First-principles data

At the r2SCAN+rVV10 level, orthorhombic CuBa$_2$GeSi$_2$ in Imm2 shows a volume of 25.3 Å³/atom.